Computed values

Task: estimate the DFT-HSE06 result for C on N's site next to interstitial H in Si2N2O (Cmc21) (charge -1, spin 1/2, about C1 symmetry, nucleus: Si with 1 O at 1.64 Å, 2 N at 1.73 to 1.74 Å and 1 C at 1.77 Å, 2.21 Å from the atom with the most spin) (remark: this charge is never the stable one; the isotropic part lacks core polarization).
Answer: smallest-magnitude principal value of the ²⁹Si hyperfine tensor -5.90 MHz, ²⁹Si hyperfine parameter A2 (principal values ordered by magnitude) -7.13 MHz and silicon-29 hyperfine interaction along the principal axis of strongest coupling -13.2 MHz

Task: estimate the r2SCAN+rVV10 result for HCHO on Si(100)-(2×1) with each dimer atom capped by a single Cl (adsorbed without dissociation, 0.85/nm²) (remark: not checked against measurements; at best metastable, as a reacted form is lower in r2SCAN+rVV10).
Answer: energy of adsorption, negative when adsorption is favorable -0.17 eV

Task: estimate the r2SCAN ΔSCF result for an O atom (neighbours Ga at 1.92 Å (which has 4 O), Zn at 2.03 Å (4 O), Zn at 2.07 Å (3 O), In at 2.12 Å (5 O); 2.48 Å from the defect) at an O vacancy (charge 0; the missing O was bonded to 2 In and 1 Zn; nearest metals Zn at 1.7 Å, In at 1.9 Å, In at 2.4 Å, Zn at 2.9 Å and Zn at 3.1 Å) in amorphous InGaZnO₄ quenched at 270 K/ps (remark: not checked against measurements; a learned potential made the glass).
Answer: O 1s core-level binding energy shift relative to the O average in the defect-free film 0.55 eV

Task: estimate the DFT-r2SCAN result for carbon diffusing interstitially in IrSi (No. 62) (highest saddle point for diffusion in the (100) plane, C coordinated by 2 Si and 2 Ir).
Answer: d_min(C-Si) 1.89 Å, d_min(C-Ir) 1.90 Å, C offset from the nearest ideal Ir position 1.33 Å and C jump distance 2.75 Å

Task: estimate the transition-state theory on rev-vdW-DF2//r2SCAN+rVV10 result for methoxo(methyl)bis(methylcyclopentadienyl)hafnium adsorbed on a full inhibitor layer of bis(dimethylamino)dimethylsilane (bound by SiMe2(NMe2)2 + H* → SiC4H12N* + C2H7N; 2.1 per nm²) on amorphous SiO₂ with 4.1 OH/nm² (at a gas pressure of 10 Pa, in a 1.45 nm² simulation cell) (remark: not checked against measurements; one patch of a glass that a learned potential made; the slab has a lower form; with estimated vibrations).
Answer: log10 of the equilibrium site occupancy (fraction of sites) by the intact molecule at 250 °C, neglecting reactions -7.3

Task: estimate the ωB97X-D3(BJ) result for gaseous TiOCl⁺ (singlet, cation of: chlorooxotitanium).
Answer: harmonic frequency 1 of 3 (lowest to highest) 238 cm^-1, harmonic frequency 2 of 3 (lowest to highest) 544 cm^-1 and harmonic frequency 3 of 3 (lowest to highest) 1200 cm^-1

Task: estimate the ωB97M-V//PBE0-D3(BJ) in PySCF result for the gas-phase reaction Pd(acac)2 + NH3 → Pd(NH2)(acac) + Hacac (acac: acetylacetonato) (remark: not checked against measurements).
Answer: reaction enthalpy at 298 K 166.0 kJ mol⁻¹

Task: estimate the PBEsol + Boltzmann transport with a constant mean free path result for RbAg₅Se₃ (No. 125) (r²SCAN geometry) (remark: the same calculation in r2SCAN missed its lab check; its Fermi surface is small, so slight doping could change this greatly; a component's sign depends on the scattering that is assumed; so anisotropic that a polycrystal's value can lie far from the mean).
Answer: normal Hall coefficient at 295 K (low field along a, negative for n-type conduction) 37.7 ×10⁻¹⁰ m³/C, ordinary Hall coefficient R0 in the low-field limit (T = 295 K, H ∥ c, negative for electrons) 33.0 ×10⁻¹⁰ m³/C and direction-averaged ordinary low-field Hall coefficient RH at 295 K (negative for electrons) 36.1 ×10⁻¹⁰ m³/C

Task: estimate the r2SCAN+rVV10 on rev-vdW-DF2 geometries result for single Cs adatom on a free-standing pristine 1H-TaS₂ monolayer (remark: not checked against measurements; noisy, as this method makes the sheet falsely magnetic).
Answer: through-plane migration barrier across the sheet from the landing site 13.02 eV

Task: estimate the ωB97M-V//ωB97X-D3(BJ) result for the gas-phase dissociation RuCl2(CO)3 → RuCl(CO)3 + Cl (remark: not checked against measurements).
Answer: bond dissociation energy (BDE) at 0 K 2.88 eV

Task: estimate the r2SCAN+rVV10 result for Bi substitutional at the Mo site of freestanding single-layer 2H-MoS₂ (remark: such values missed their lab check).
Answer: (2-/-) thermodynamic transition level above the valence band edge 2.27 eV, (2-/-) thermodynamic transition level below the conduction band edge -0.50 eV and Fermi-level position of the -1/-2 charge-state transition, with the vacuum level as zero -3.89 eV

Task: estimate the RPBE result for a Si dangling bond bonded to two C atoms and one N atom near the interface between nitrided SiO$_2$ and 4H-SiC(11$\bar{2}$0) (0.6 Å into the 4H-SiC from interface 2, total charge 0, reaction: Si-H + H′2 → Si-H′ + HH′) (remark: one path at one site in one model; the same calculation in HSE06 missed its lab check).
Answer: initial-state energy EIS referenced to the isolated neutral passivated dangling bond and H₂(g) 1.09 eV, relative energy of the transition structure (zero: neutral passivated defect alone + gaseous H₂) 3.03 eV and E_final − [E(isolated neutral passivated site) + E(H₂, gas)] 0.43 eV

Task: estimate the DFT-r2SCAN result for an O atom (bonded to 3 In; 3.45 Å from the defect) at an O vacancy (charge 0; the missing O was bonded to 3 In; nearest metals In at 1.5 Å, In at 1.9 Å, In at 2.6 Å, In at 3.0 Å and In at 3.5 Å) in non-crystalline In–Ga–Zn oxide with [In]:[Ga]:[Zn] = 10:1:1 (remark: not checked against measurements; a learned potential made the glass; with the core hole its sign may differ).
Answer: O 1s XPS binding energy shift (initial-state approximation) referenced to the mean of all O sites in the defect-free film 0.17 eV and initial-state O 1s core-level shift (CLS) from the same atom's binding energy in the pristine structure 0.14 eV

Task: estimate the HSE06 on r2SCAN geometries result for an O atom (bonded to 2 In and 1 Ga at 1.80 to 2.17 Å) in non-crystalline In–Ga–Zn oxide with [In]:[Ga]:[Zn] = 3:2:1 (pristine, quenched model 1) (remark: such values missed their lab check; a learned potential made the glass).
Answer: C_Q(¹⁷O) 5.95 MHz

Q: What does RPBE//rev-vdW-DF2 give for NH₃-covered Si-terminated NbSi₂(101̄2) (periodic surface cell of 1.53 square nanometres) (remark: not checked against measurements; the surface itself rearranges; at best metastable in rev-vdW-DF2)?
A: The E_ads per adsorbate at 4.6 nm⁻² (average, negative = bound) is -0.05 eV.

Q: What does r2SCAN-D4//ωB97X-D3(BJ) give for the gas-phase dissociative electron attachment e⁻ + SiCl4(PMe3) → SiCl3(PMe3)⁻ (as loosely held pieces) + Cl (remark: not checked against measurements)?
A: The thermodynamic threshold energy at 0 K is 1.77 eV.